Calculated properties

hydroxylated (101) face of α-cristobalite SiO2 with 4.9 OH nm⁻² present as single silanols, band of the rock of CH2 bonded to C and N (mixed with the rock of CH2 bonded to two C; the highest in wavenumber of 4 such; one mode per cell) at the reacting site after the step O-H* + SiMe3(NC4H8) → O-SiMe2(NC4H8)* + CH4, 1.6 nm² cell; r²SCAN+rVV10 (remark: not checked against measurements; the product may have lower forms); absolute IR intensity A per cell (E-field perpendicular to the surface): 2.2 km/mol